First-principles data

clean C54 TiSi2(001) surface, C atom (in CH3Cl2Si; bonded to 3 H and Si) of reacted SiMeCl3 (split into CH3Cl2Si (on Si and Ti) and Cl (on Ti)), 0.64 nm⁻² coverage by RPBE ΔSCF on r2SCAN+rVV10 geometries (remark: its lab check passed, but had no case like this; the thin slab distorts; the surface is metastable, as it has a lower form; other products may be lower; a charge-transfer final state, so the main line may lie higher) → C 1s BE (vs. EF, one-point calibration to experiment) 284.77 eV
nitrogen on the oxygen site near the Al2O3/Al0.25Ga0.75N(0001) interface, 1.7 Å inside the a-Al2O3 layer, measured from interface 2 with the N-face (000-1) of Al0.25Ga0.75N, site bonded to 3 Al atoms by HSE (remark: one site in one model; this method missed its lab check) → isotropic N-14 hyperfine coupling constant of the atom with the largest spin density, charge state 0 24.8 MHz
coherent, periodic (001) multilayer of perovskite-phase SrTiO3 and LaScO3, 1/1 period, free-standing, monoclinic Pc, apc ≤ bpc by DFT-LDA (remark: the same calculation in PBEsol on the r2SCAN+rVV10 structure missed its lab check) → ε∞,aa 5.45, b-axis optical permittivity 5.45, ε∞ along c 5.44
α-gallium(III) nitride, (N(i)–Sc(Ga)) defect complex, charge 0, spin 1/2, about C1 symmetry, nucleus: Ga with 4 N at 1.93 to 1.96 Å, 4.48 Å from the atom with the most spin by PBEsol on HSE06 geometries (remark: the isotropic part lacks core polarization) → isotropic hyperfine parameter a(⁶⁹Ga) 13.7 MHz, anisotropic part (A∥ − a_iso)/2 of the ⁶⁹Ga hyperfine interaction 1.98 MHz
hydroxylated (001) face of monoclinic-phase HfO2 bearing 7.6 bridging OH groups per square nanometer, N atom (in C8H26N4Zr; bonded to 2 C and Zr; one of 2 alike) of reacted Zr(NMe2)4 (turned into C8H26N4Zr (with H2 from the slab, on O)), 0.95 nm⁻² coverage by HSE06 ΔSCF on r2SCAN+rVV10 geometries (remark: not checked against measurements; other products may be lower) → N 1s XPS chemical shift referenced to nitrogen bonded to 2 C and Zr in gaseous tetrakis(dimethylamido)zirconium(IV) 0.24 eV
amorphous Ga-Zn mixed oxide with a molar Ga-to-Zn ratio of 1:2, Zn atom (bonded to 4 O; 3.31 Å from the defect) at an O vacancy (charge 0; the missing O was bonded to 1 Ga and 3 Zn; nearest metals Ga at 1.4 Å, Zn at 1.6 Å, Zn at 2.2 Å, Zn at 2.3 Å and Zn at 3.2 Å) by LAK on r2SCAN geometries (remark: such values missed their lab check; a learned potential made the glass; the sign means little, as η is near 1) → ⁶⁷Zn quadrupolar coupling constant C_Q -31.8 MHz
vacancy on the C sublattice near the nitrided SiO2/4H-SiC interface on the polar faces, 6.4 Å into the 4H-SiC from interface 1, the Si face, (0001), of 4H-SiC against nitrided SiO2, at a site bonded to 4 Si by HSE (remark: one site in one model) → net spin moment, q = +2 0.00 μB, shortest Si-Si distance across the vacancy in charge state +2 3.20 Å
decomposition step of surface-bound cyclic CH2CH2CH2CH2CH2 to cyclic CH2CH2CH2CH2CH plus adsorbed H on Ir(100) by rev-vdW-DF2 → d(C–H) at the transition state for the bond being cleaved 1.50 Å, magnitude of the imaginary frequency at the transition state in the rigid-slab approximation 808 cm-1, transition-state net Bader charge of the adsorbate 0.08 e, zero-point vibrational energy correction to the forward reaction barrier -0.08 eV
(Y + V)-doped rutile TiO2 (16-f.u. cell, Ti sites substituted with 1 Y and 1 V), relaxed to zero stress, lowest-energy configuration sampled, SG P1 by r2SCAN+rVV10 (remark: not checked against measurements; the rutile cell can't hold a distortion that may lower it) → O weight at the valence band maximum (VBM) 0.97, V character of the CBM 0.52, Ti character of the CBM 0.35, O character of the CBM 0.13
Al(CH3)2Cl* on Al/Co-terminated CoAl(110) precovered with 6.6 CH3/nm², lateral cell area: 0.91 nm² by rev-vdW-DF2 (remark: the layer rearranges into a higher form than its reference, and a lower one may exist; an adsorbed state may be short-lived) → d_min(Al–Co), adsorbate Al to surface Co 2.49 Å, nearest-neighbour distance from adsorbate Al to surface Al 3.13 Å, d_min(Cl–Al), adsorbate Cl to surface Al 2.59 Å, longest Al-C bond length in the adsorbate 2.01 Å, intramolecular Al–Cl bond length of the adsorbed species 2.39 Å
the aqueous cleavage of the Si-O bond of Si(OSiH3)(OH)2-OH (a cluster model of SiO2) by two HF, 3 further explicit waters, etchant at 1 mol/L, its parts already together, associative path by ωB97M-V/SMD//B3LYP-D4 (remark: this method missed its lab check) → TS3 electronic energy referenced to the free reactants (Si-O bond-breaking and H-transfer step) -38.4 kJ mol⁻¹, electronic energy of the exit-channel complex relative to the separated-reactant asymptote -62.9 kJ mol⁻¹
otherwise clean GaP(001)-2×4 with mixed dimers, reaction AsH2C(CH3)3(g) + CH3* → AsHC(CH3)3* + CH4(g) (exchange with a surface group; the molecule's H atom bonds to the surface group's C atom, and the rest of the molecule stays on the surface) at a surface Ga atom, a neighbouring P bears H, 2.36 nm² cell by r2SCAN+rVV10 (remark: charges from the smooth valence density) → q_Bader(reacting Ga) at the TS 0.56 e, q_Bader(reacting C) at the TS -0.41 e, q_Bader(reacting As) at the TS 0.27 e, q_Bader(reacting H) at the TS 0.15 e
hydroxylated (010) surface of β-Ga2O3 with terminal and bridging OH densities of 5.8 and 5.8 nm⁻², respectively, reaction OH* + NH3 → NH2* + H2O (surface group's replacement), lateral cell area of 1.37 nm² by r2SCAN+rVV10 → d(H–O) at the TS (bond formed) 1.11 Å, d(Ga–N) at the TS (bond formed) 1.95 Å, d(N–H) at the TS (bond cleaved) 1.45 Å, d(Ga–O) at the TS (bond cleaved) 2.24 Å, lower bound on ν‡ (imaginary mode, absolute value) 447 cm-1
a bilayer of GaSe-type Ga2SSe (S-Ga-Ga-Se from the bottom) on GaSe in AbbA BccB stacking, sites lettered from the bottom, anions in capitals, strained to a common lattice by rev-vdW-DF2 (remark: not checked against measurements; sensitive to the choice of valence shells) → interlayer separation measured between the facing planes of atoms 3.151 Å
gaseous Ni(Me-amd)2, name: bis(N,N'-dimethylacetamidinato)nickel by G0W0@ωB97X-D3(BJ)//ωB97X-D3(BJ) (remark: not checked against measurements) → ionization energy of occupied level 25, counted from the highest, degenerate levels grouped 23.6 eV, ionization energy of occupied level 26, counted from the highest, degenerate levels grouped 26.1 eV, ionization energy of occupied level 27, counted from the highest, degenerate levels grouped 28.8 eV
HCOOH* → HCOO* + H* on Rh(111) with 2.5 Me-amd per nm², 1.57 nm² cell, Me-amd: N,N'-dimethylacetamidinate by rev-vdW-DF2 (remark: not checked against measurements) → energy of reaction with all species adsorbed separately -0.57 eV
wurtzite AlN with Zn on 8.33% of the cation sites and Ti on 8.33% of the cation sites, (0001) film at +2% biaxial strain, one quasi-random Al40Zn4Ti4N48 cell, uniform polarization reversal through the layered hexagonal structure by GGA-PBEsol (remark: not checked against measurements) → ferroelectric switching energy barrier 189.5 meV per formula unit, relative energy of the reversed state (initial state = 0, dopants not redistributed) 2.3 meV per formula unit, Ps = ΔP/2 along the c axis 118.8 μC/cm2
HfSiO4 (hafnium orthosilicate) in I4_1/amd, No. 141, Fe(Si) by r2SCAN with HSE06 band edges (remark: such peaks were too low in GaN; this method missed its lab check on levels) → luminescence band maximum for radiative capture of an electron by the defect with charge 0 3.69 eV
amorphous In-Ga-Zn-O (In:Ga:Zn = 1:2:1), In atom (bonded to 6 O; 3.04 Å from the defect) at interstitial H (charge +1; as a hydroxyl; nearest metals Ga at 2.4 Å, Ga at 2.5 Å, In at 2.6 Å, Ga at 2.7 Å and In at 3.0 Å) by LAK on r2SCAN geometries (remark: such values missed their lab check, which had only other elements; a learned potential made the glass) → ¹¹⁵In quadrupolar coupling constant C_Q 409 MHz
hydroxylated α-Al2O3(0001), with 15.3 bridging OH per nm², N atom (in C12H29N3Ta; bonded to 2 C and Ta; one of 2 alike) of the adsorbed product of the step O-H* + Ta(NtBu)(NEt2)3 → O-Ta(NtBu)(NEt2)2* + HNEt2, coverage 0.73 per nm² by r2SCAN+rVV10 (remark: the product may have lower forms) → minimum N–C bond length 1.46 Å, distance from N to its farthest bonded C neighbor 1.47 Å, d(N–Ta) 2.07 Å, height h above the top non-H atom of the adsorbate-free slab 2.8 Å
H interstitial in amorphous SnO2, mean over sites, EF = Ec, versus ½H2 by r²SCAN (remark: a learned potential made the glass; not checked against measurements; some of its traps are shallow in r2SCAN, and may ionise in a larger cell) → E^f (q = -1) 0.37 eV
Si dangling bond (backed by two O and one Si) with added O near the interface of SiO2 on Si0.75Ge0.25(110) strained to Si, d_int = 1.4 Å (in a-SiO2, from interface #1) by HISS (remark: one site in one model; the site was built around H, so may be tight; a lower structure may be missing; the passivant also bonds to other atoms; not checked against measurements) → passivation reaction energy relative to O2 molecules, with the Fermi level at Si0.75Ge0.25 midgap (negative if exothermic) -5.18 eV, passivation reaction energy (negative if exothermic) from H2O, releasing H2 (Fermi level at mid-gap of Si0.75Ge0.25) -2.42 eV
clean TiN(100) surface, C atom (bonded to O and Co, and to Ti of the surface; one of 2 alike) of intact adsorbed CoCp(CO)2, 0.86 nm⁻² coverage by r2SCAN on r2SCAN+rVV10 geometries (remark: partly dissociated, with a bond stretched by over 18%) → net Bader charge of the carbon atom in the ground state 0.75 e, q_Bader(C) with the core hole (hole charge included) 0.07 e, extra electrons in the adsorbate's Bader volumes with the core hole relative to the ground state (overestimate of charge transfer) 0.88
the reaction chd* → cyclo[CH2CHCHCHCHCH]* + H* on Ru(0001) precovered with 5.9 CH3 per nm², 1.02 nm² cell, chd: 1,3-cyclohexadiene by harmonic transition-state theory on optB88-vdW//rev-vdW-DF2 (remark: the same calculation in rev-vdW-DF2 missed its lab check on clean surfaces' barriers; any barrier to entering the layer is left out; may be too fast, as any rise to the separated fragments isn't counted) → decadic logarithm of the reactive sticking coefficient at 300 °C in the absence of blocking by the layer 0.0